First-principles data

Task: estimate the PET-OMAD-S (machine-learned potential) result for the Ca-Au-In compound Ca6AuIn in C2/m.
Answer: GH 13.00 GPa and polycrystalline Young's modulus (Hill) 32.96 GPa